α-cristobalite SiO2(101) with 4.9 single silanols per nm², reaction O-Mo(NtBu)2(NMe2)* + H2O → O-Mo(NtBu)2(OH)* + HNMe2 (co-reactant's ligand exchange; following O-H* + Mo(NtBu)2(NMe2)2 → O-Mo(NtBu)2(NMe2)* + HNMe2; the grafted Mo is bonded to one O of the surface), 1.63 nm² cell; rev-vdW-DF2//r2SCAN+rVV10 (remark: r2SCAN+rVV10 missed its lab check on barriers); activation barrier from the adsorbed state 0.50 eV; E<sub>TS</sub> − E(separated reactants) -0.19 eV; activation energy of the reverse reaction starting from the adsorbed products 0.46 eV; overall energy barrier including desorption (largest rise from any state to a later one) 0.81 eV
fluorine-passivated β-Ga<sub>2</sub>O<sub>3</sub>(010) with 11.6 fluorine atoms per nm², ligand transfer F* + Zn(C2H5)2 → C2H5* + ZnF(C2H5), which hands C2H5 to a top Ga atom (originally bonded to 3 F and 2 O), in-plane supercell area: 1.37 nm2; rev-vdW-DF2//r2SCAN+rVV10 (remark: not checked against measurements; its electronic state is in doubt; the surface is metastable, as it has a lower form); energy of adsorption before the reaction step (negative if bound) -0.62 eV
T-phase (P42/nmc) Hf<sub>0.5</sub>Zr<sub>0.5</sub>O<sub>2</sub> (112) film with 8 layers of metal ions and vacuum on both sides, Miller indices referred to a 3.6 × 3.6 × 5.2 Å cell, alternating Hf and Zr planes, 5 H<sub>2</sub>O adsorbed per 37 Å² cell on each surface; PBEsol on r2SCAN+rVV10 geometries (remark: not checked against measurements; the film left that phase as it relaxed, and what it became depends on the search); slab energy in excess of the bulk crystal and free H<sub>2</sub>O at 0 K, divided by the total area of both surfaces -1.191 J/m²; excess energy over the bulk monoclinic (P21/c) polymorph and free H<sub>2</sub>O molecules at 0 K -234.1 meV per cation
amorphous Ga-Zn oxide (Ga:Zn = 1:5), O atom (neighbours Zn at 1.90 Å (which has 4 O), Zn at 1.94 Å (5 O), Zn at 1.97 Å (4 O); 2.48 Å from the defect) at interstitial H (charge 0; as H on metal; nearest metals Zn at 1.7 Å, Zn at 1.8 Å, Zn at 2.4 Å, Zn at 2.7 Å and Zn at 3.4 Å); LAK on r2SCAN geometries (remark: a learned potential made the glass; the structure isn't a minimum in HSE06; this form is never the stable one in HSE06); ¹⁷O Fermi contact term -34.7 MHz; oxygen-17 principal hyperfine parameter A of smallest magnitude -7.8 MHz; principal ¹⁷O hyperfine coupling constant of intermediate magnitude -8.7 MHz; principal value of A(¹⁷O) with the largest magnitude -87.8 MHz
a-InZnO (In:Zn = 1:3), O atom (bonded to 3 Zn; 3.72 Å from the defect) at interstitial H (charge -1; as a hydroxyl; nearest metals Zn at 2.4 Å, Zn at 2.4 Å, In at 2.5 Å, In at 2.6 Å and Zn at 3.4 Å); LAK on r2SCAN geometries (remark: such values missed their lab check; a learned potential made the glass; it may ionize in a larger cell; metals trap two of the electrons, and in HSE06 such forms are almost never as stable as charge +1; the sign means little, as η is near 1); ¹⁷O NMR quadrupolar coupling parameter C_Q -2.94 MHz
one Li atom on free-standing monolayer h-BN with a single B vacancy, at 2% biaxial tension; r2SCAN+rVV10 (remark: this method missed its lab check); maximum binding energy over all sites, relative to the free atom (positive = bound) 5.04 eV; transition-state energy for penetration relative to the free atom -3.69 eV; most favorable site energy measured from bulk lithium -3.42 eV; saddle-point energy for Li permeation through the sheet, relative to bulk Li -2.06 eV; energy at the most stable site relative to an adatom on the pristine sheet -4.89 eV; relative energy of the pass-through transition state (zero: adatom on pristine sheet) -3.54 eV
unsaturated bond on a Si atom bonded to three N atoms, close to the interface of Si<sub>3</sub>N<sub>4</sub> on the polar faces of Al<sub>0.25</sub>Ga<sub>0.75</sub>N, 1.0 Å into the amorphous Si3N4 from interface 2, the N face, (000-1), of Al0.25Ga0.75N against Si3N4, total charge 0, reaction: Si• + H2 → Si-H + H; LC-ωPBE (remark: one path at one site in one model; not checked against measurements); energy of the initial state with respect to the neutral dangling bond plus free H<sub>2</sub> 0.15 eV; ΔE<sub>TS</sub> vs. DB⁰ + H<sub>2</sub>(g) 0.74 eV; asymptotic reaction energy (separated reactants to separated products) 0.49 eV
amorphous Si<sub>42</sub>C<sub>10</sub>O<sub>64</sub> cell representing H-free SiOC with 9 at.% C, one CO2 molecule, energetically preferred site in one glass model, centered 2.9 Å from the nearest atom of the unperturbed network, closest approach C–O at 2.90 Å; rev-vdW-DF2 on r2SCAN+rVV10 geometries (remark: not checked against measurements; the glass is a bond-switching model; for the intact gas, which may also react with the glass); E<sub>sol</sub> (vs. free gas, < 0 if bound) -0.49 eV